Computed values

1. ordered Sc0.5In0.5N (space group #156), (11-20) slab, film thickness 3.6 Å: HISS calculated band gap 2.85 eV
2. Mg6MnGa2, (10-10) slab, thickness t ≈ 14 Å (ordered-cell indices), In substitution at the outermost Ga sites: HSE calculated band gap 0.00 eV
3. NiAu5Cu6 (space group #65): HISS calculated band gap 0.00 eV
4. Si2C (space group P2/m): HSE calculated band gap 0.00 eV
5. Y2ZnSn (space group #11), (010) slab, film thickness 8.4 Å: r2SCAN+rVV10 calculated band gap 0.00 eV
6. BaCuAs (space group #109), (100) slab, film thickness 4.4 Å: HSE calculated band gap 0.55 eV
7. YAsSe (space group #62), (010) slab, film thickness 3.9 Å: WC (remark: doubtful: the gap is so narrow that the bands may be crossed or inverted) calculated band gap 0.12 eV
8. RaRhF6 (space group #166), (11-20) slab, film thickness 3.8 Å: GGA-PBEsol (remark: doubtful: the gap is so narrow that the bands may be crossed or inverted) calculated band gap 0.05 eV